Computed values

Formula & System & Functional & Remark & Result \\
\hline
hydroxylated m-ZrO$_{2}$(001) at a bridging OH coverage of 7.5 nm⁻² & Cl atom (in ClMoO2; bonded to Mo; accepting an H bond from O) of the adsorbed product of the step O-H* + MoO2Cl2 → O-MoO2Cl* + HCl, surface concentration Γ = 0.93 nm⁻² & r²SCAN ΔSCF on r²SCAN+rVV10 geometries & not checked against measurements; the product may have lower forms & Cl 2p3/2 CLS vs. Mo-bonded Cl in gas-phase MoO$_{2}$Cl$_{2}$ -3.04 eV; ΔBE_initial(Cl 2p3/2) vs. Cl bonded to Mo in MoO$_{2}$Cl$_{2}$(g) -1.70 eV; Cl 2p3/2 core-level shift minus its initial-state part, relative to Cl bonded to Mo in gas-phase MoO$_{2}$Cl$_{2}$ -1.34 eV \\
clean monoclinic HfO$_{2}$($\bar{1}$11) slab & Cl atom (bonded to Ti) of intact adsorbed TiCl4, surface concentration Γ = 0.76 nm⁻² & r²SCAN ΔSCF on r²SCAN+rVV10 geometries & not checked against measurements & Cl 2p3/2 CLS vs. Ti-bonded Cl in gas-phase TiCl$_{4}$ -1.69 eV; ΔBE_initial(Cl 2p3/2) vs. Cl bonded to Ti in TiCl$_{4}$(g) -0.52 eV; Cl 2p3/2 core-level shift minus its initial-state part, relative to Cl bonded to Ti in gas-phase TiCl$_{4}$ -1.17 eV \\
Ru(0001) with a quarter monolayer of atomic oxygen adsorbed at hcp hollows in a (2×2) arrangement & Cl atom (in Cl4Mo; bonded to Mo) of reacted MoCl5 (split into Cl4Mo (on Ru) and Cl (on Ru)), surface concentration Γ = 0.99 nm⁻² & r²SCAN ΔSCF on r²SCAN+rVV10 geometries & not checked against measurements; other products may be lower & Cl 2p3/2 BE shift (after adding the work function of the surface without adsorbates, reference: Cl attached to H in HCl vapor) -4.85 eV; Cl 2p3/2 XPS shift due to initial-state effects, relative to H-bound Cl in HCl vapor, after adding the work function of the surface without adsorbate -0.68 eV; final-state contribution to the Cl 2p3/2 core-level shift relative to Cl bonded to H in gas-phase HCl, with the work function of the adsorbate-free surface added -4.17 eV \\
bare W(110) surface & Cl atom (bonded to Hf) of intact adsorbed HfCl4, surface concentration Γ = 0.88 nm⁻² & PBEsol ΔSCF on r²SCAN+rVV10 geometries & not checked against measurements; a charge-transfer final state, so the main line may lie higher & Cl 2p3/2 BE shift (after adding the work function of the surface without adsorbates, reference: Cl attached to Hf in HfCl$_{4}$ vapor) -2.93 eV \\
bare (0001)-oriented β-Si$_{3}$N$_{4}$ surface & Cl atom (in ClH2Si; bonded to Si, and to Si of the surface) of reacted SiH2Cl2 (split into ClH2Si (on N and Si) and Cl (on Si)), surface concentration Γ = 0.67 nm⁻² & r²SCAN ΔSCF on r²SCAN+rVV10 geometries & not checked against measurements; the surface is metastable, as it has a lower form; other products may be lower & Cl 2p3/2 CLS vs. Si-bonded Cl in gas-phase SiH$_{2}$Cl$_{2}$ 0.11 eV; ΔBE_initial(Cl 2p3/2) vs. Cl bonded to Si in SiH$_{2}$Cl$_{2}$(g) 1.83 eV; Cl 2p3/2 core-level shift minus its initial-state part, relative to Cl bonded to Si in gas-phase SiH$_{2}$Cl$_{2}$ -1.72 eV \\
clean RuAl(110) & Cl atom (bonded to Al and 2 Ru of the surface; one of 2 alike) of reacted NbCl5 (split into Cl3Nb (on Al and Ru) and 2 × Cl (on Al and Ru)), surface concentration Γ = 1.00 nm⁻² & RPBE ΔSCF on r²SCAN+rVV10 geometries & not checked against measurements; other products may be lower & Cl 2p3/2 binding energy shift relative to the average over inequivalent Cl atoms bonded to Nb in gas-phase NbCl$_{5}$, with the adsorbate-free surface's work function added -2.28 eV \\
bare Mo(110) & Cl atom (in BCl2; bonded to B, and to 2 Mo of the surface) of the adsorbed product of the step BCl3 → BCl2* + Cl*, coverage 0.89 per nm² & r²SCAN ΔSCF on r²SCAN+rVV10 geometries & not checked against measurements; the product may have lower forms & Cl 2p3/2 BE shift (after adding the work function of the surface without adsorbates, reference: Cl attached to B in BCl$_{3}$ vapor) -2.34 eV; Cl 2p3/2 XPS shift due to initial-state effects, relative to B-bound Cl in BCl$_{3}$ vapor, after adding the work function of the surface without adsorbate 1.05 eV; final-state contribution to the Cl 2p3/2 core-level shift relative to Cl bonded to B in gas-phase BCl$_{3}$, with the work function of the adsorbate-free surface added -3.39 eV \\
clean (101)-oriented anatase-type TiO$_{2}$ surface & Cl atom (in ClMoO2; bonded to Mo, and to Ti of the surface) of the adsorbed product of the step MoO2Cl2 → MoO2Cl* + Cl*, surface concentration Γ = 0.86 nm⁻² & HSE06 ΔSCF on r²SCAN+rVV10 geometries & not checked against measurements; the product may have lower forms & Cl 2p3/2 CLS vs. Mo-bonded Cl in gas-phase MoO$_{2}$Cl$_{2}$ -1.33 eV \\
bare Co(0001) surface & Cl atom (bonded to 3 Co of the surface; one of 3 alike) of reacted Si2Cl6 (split into Cl3Si2 (on Co) and 3 × Cl (on Co)), surface concentration Γ = 1.19 nm⁻² & RPBE ΔSCF on r²SCAN+rVV10 geometries & not checked against measurements; other products may be lower & Cl 2p3/2 BE shift (after adding the work function of the surface without adsorbates, reference: Cl attached to Si in Si$_{2}$Cl$_{6}$ vapor) -3.03 eV \\
bare Ir(111) surface & Cl atom (bonded to Zr, and to Ir of the surface; one of 3 alike) of intact adsorbed ZrCl4, surface concentration Γ = 0.98 nm⁻² & RPBE ΔSCF on r²SCAN+rVV10 geometries & not checked against measurements & Cl 2p3/2 BE shift (after adding the work function of the surface without adsorbates, reference: Cl attached to Zr in ZrCl$_{4}$ vapor) -2.23 eV \\
clean NiAl(110) & Cl atom (bonded to Al and 2 Ni of the surface) of reacted SOCl2 (split into OS (on Al and Ni) and 2 × Cl (on Al and Ni)), surface concentration Γ = 1.08 nm⁻² & PBEsol ΔSCF on r²SCAN+rVV10 geometries & not checked against measurements; other products may be lower & Cl 2p3/2 BE shift (after adding the work function of the surface without adsorbates, reference: Cl attached to S in SOCl$_{2}$ vapor) -2.68 eV \\
AlN(0001) with 0.75 F per top-layer Al atom & Cl atom (in Cl3Si; bonded to Si; Cl-Si 2.04 Å) of reacted SiCl4 (split into Cl3Si (on F) and Cl (on Al)), surface concentration Γ = 1.00 nm⁻² & PBEsol ΔSCF on r²SCAN+rVV10 geometries & not checked against measurements; the slab has an unscreened polarization field; other products may be lower & Cl 2p3/2 CLS vs. Si-bonded Cl in gas-phase SiCl$_{4}$ 0.31 eV \\